Q: What does DFT-r2SCAN give for YCr2Ge2 in I4/mmm?
A: The magnetic moment per atom is 0.00 Bohr magnetons per atom.

Task: estimate the DFT-r2SCAN result for LiGaB2O5 in P1.
Answer: magnetic moment per atom 0.00 Bohr magnetons per atom

Q: What does DFT-r2SCAN give for Y3FeO6 in Amm2?
A: The magnetic moment per atom is 0.00 Bohr magnetons per atom.

Task: estimate the r²SCAN+rVV10 result for Hf2NbO6Br in Cmcm.
Answer: magnetic moment per atom 0.00 Bohr magnetons per atom

Task: estimate the r²SCAN+D4 result for Si2H6BrCl in Cm.
Answer: magnetic moment per atom 0.00 Bohr magnetons per atom

Task: estimate the DFT-r2SCAN result for RbCuZrSe3 in Cmcm.
Answer: magnetic moment per atom 0.00 Bohr magnetons per atom

Task: estimate the DFT-r2SCAN result for Rb2CoCrS4 in C2.
Answer: magnetic moment per atom 0.12 Bohr magnetons per atom

Q: What does DFT-r2SCAN give for Lu3BO6 in P2_1/c?
A: The magnetic moment per atom is 0.00 Bohr magnetons per atom.

Q: What does DFT-r2SCAN give for RbCdGeAs2 in P-1?
A: The magnetic moment per atom is 0.00 Bohr magnetons per atom.

Q: What does DFT-r2SCAN give for Cu4V2O9 in P-1?
A: The magnetic moment per atom is 0.00 Bohr magnetons per atom.

Q: What does DFT-r2SCAN give for KVF3 (potassium vanadium trifluoride) in P6_3/mmc?
A: The magnetic moment per atom is 0.60 Bohr magnetons per atom.

Q: What does DFT-r2SCAN give for RbBiP2O7 in P1?
A: The magnetic moment per atom is 0.00 Bohr magnetons per atom.

Task: estimate the DFT-r2SCAN result for Rb2As3 in Fmmm.
Answer: magnetic moment per atom 0.00 Bohr magnetons per atom

Task: estimate the DFT-r2SCAN result for RaGe2 in I4_1/amd.
Answer: magnetic moment per atom 0.00 Bohr magnetons per atom

Task: estimate the HSEsol result for CsPbBr3 (cesium lead bromide) in P6_3/mmc.
Answer: magnetic moment per atom 0.00 Bohr magnetons per atom

Q: What does DFT-r2SCAN give for K3CrAs2 in Ibam?
A: The magnetic moment per atom is 0.50 Bohr magnetons per atom.